DFT results

When an I atom (bonded to 2 Ni of the surface) of reacted TiI4 (split into I2Ti (on Ni and Si), I (on Si) and I (on Ni)) on bare Pnma-NiSi(010) (shortest cell edge along b) (adsorbed at a surface density of 0.89 × 10¹⁴ per cm²) is calculated with PBEsol ΔSCF on r2SCAN+rVV10 geometries (remark: not checked against measurements; the thin slab distorts; the surface is metastable, as it has a lower form; other products may be lower), the core-level I 3d5/2 binding-energy shift (relative to I bonded to Ti in gaseous titanium tetraiodide, after adding the adsorbate-free surface's work function) is -2.41 eV.
We ran PBEsol ΔSCF on r2SCAN+rVV10 geometries on an I atom (bonded to Zr of the surface) of intact adsorbed SiH2I2 on bare monoclinic ZrO2(-111) (coverage 0.75 per nm²) (remark: not checked against measurements; partly dissociated, with a bond stretched by over 18%; at best metastable, as a reacted form is lower) and found that its I 3d5/2 binding energy minus that of I bonded to Si in gaseous SiH<sub>2</sub>I<sub>2</sub> is -2.39 eV.
We ran PBEsol ΔSCF on r2SCAN+rVV10 geometries on an I atom (in H2ISi; bonded to Si, and to Zn of the surface) of reacted SiH2I2 (split into H2ISi (on O and Zn) and I (on Zn)) on bare wurtzite ZnO(10-10) (coverage 0.75 per nm²) (remark: not checked against measurements; other products may be lower) and found that its I 3d5/2 binding energy minus that of I bonded to Si in gaseous SiH<sub>2</sub>I<sub>2</sub> is -0.88 eV.
We ran HSE06 ΔSCF on r2SCAN+rVV10 geometries on an I atom (bonded to In; accepting an H bond from O; one of 3 alike) of intact adsorbed InI3 on α-cristobalite SiO2(101) with 4.9 single silanols per nm² (coverage 0.61 per nm²) (remark: not checked against measurements) and found that its I 3d5/2 binding energy minus that of I bonded to In in gaseous InI<sub>3</sub> is -0.81 eV.
When an I atom (bonded to Si, and to Ti of the surface; one of 2 alike) of intact adsorbed SiH2I2 on pristine anatase TiO<sub>2</sub>(101) (adsorbed at a surface density of 0.86 × 10¹⁴ per cm²) is calculated with HSE06 ΔSCF on r2SCAN+rVV10 geometries (remark: not checked against measurements; at best metastable, as a reacted form is lower), the I 3d5/2 binding energy minus that of I bonded to Si in gaseous SiH<sub>2</sub>I<sub>2</sub> is -0.39 eV.
We ran RPBE ΔSCF on r2SCAN+rVV10 geometries on an I atom (in I3Ti; bonded to Ti; accepting an H bond from N; one of 3 alike) of the adsorbed product of the step N-H* + TiI4 → N-TiI3* + HI on TiN(111) slab capped by a complete layer of NH in place of the next N plane (adsorbed at a surface density of 1.08 × 10¹⁴ per cm²) (remark: not checked against measurements; an idealized termination; the product may have lower forms) and found that its core-level I 3d5/2 binding-energy shift (relative to I bonded to Ti in gaseous titanium tetraiodide, after adding the adsorbate-free surface's work function) is -5.07 eV.
When an I atom (bonded to In of the surface) of reacted SiH2I2 (split into H2ISi (on As) and I (on In)) on bare In0.5Ga0.5As(110) (coverage 0.69 per nm²) is calculated with HSE06 ΔSCF on r2SCAN+rVV10 geometries (remark: not checked against measurements; the alloy is an ordered stand-in; other products may be lower), the I 3d5/2 binding energy minus that of I bonded to Si in gaseous SiH<sub>2</sub>I<sub>2</sub> is -2.92 eV.
We ran r2SCAN ΔSCF on r2SCAN+rVV10 geometries on an I atom (in I3Ti; bonded to Ti, and to 3 Rh of the surface; one of 2 alike) of reacted TiI4 (split into I3Ti (on Rh) and I (on Rh)) on bare (111)-oriented rhodium surface (adsorbed at a surface density of 1.01 × 10¹⁴ per cm²) (remark: not checked against measurements; other products may be lower) and found that its core-level I 3d5/2 binding-energy shift (relative to I bonded to Ti in gaseous titanium tetraiodide, after adding the adsorbate-free surface's work function) is -1.19 eV, its initial-state part of the I 3d5/2 shift (relative to I bonded to Ti in gaseous titanium tetraiodide, after adding the adsorbate-free surface's work function) is 1.33 eV and its final-state (screening) part of the I 3d5/2 shift (relative to I bonded to Ti in gaseous titanium tetraiodide, after adding the adsorbate-free surface's work function) is -2.52 eV.
We ran PBEsol ΔSCF on r2SCAN+rVV10 geometries on an I atom (bonded to Hf of the surface; accepting 2 H bonds from O) of reacted SiI4 (split into I3Si (on Hf and O) and I (on Hf)) on monoclinic HfO<sub>2</sub>(-111) hydroxylated to 2.3 bridged and 2.3 terminal OH groups/nm² (adsorbed at a surface density of 0.76 × 10¹⁴ per cm²) (remark: not checked against measurements; other products may be lower) and found that its I 3d5/2 binding energy minus that of I bonded to Si in gaseous SiI<sub>4</sub> is -2.80 eV.
When an I atom (bonded to In of the surface) of reacted SiH2I2 (split into H2ISi (on In and P) and I (on In)) on clean InP(110) slab (adsorbed at a surface density of 0.68 × 10¹⁴ per cm²) is calculated with PBEsol ΔSCF on r2SCAN+rVV10 geometries (remark: not checked against measurements; other products may be lower), the I 3d5/2 binding energy minus that of I bonded to Si in gaseous SiH<sub>2</sub>I<sub>2</sub> is -2.81 eV.